Calculated properties

Crystal & Space group & Functional & Result \\
\hline
LiTbTe2 & P-3m1 & r²SCAN+rVV10 shifted to the HSE06 gap & refractive index at 589 nm (across c) 3.53; refractive index at 589 nm (along c) 3.22 \\
CsMn2PdBr8 & P-1 & r²SCAN+U+rVV10 shifted to the HSE06 gap & refractive index at 589 nm (at 46° from c) 1.87; refractive index at 589 nm (at 44° from c) 2.41; refractive index at 589 nm (at 9° from b) 2.52 \\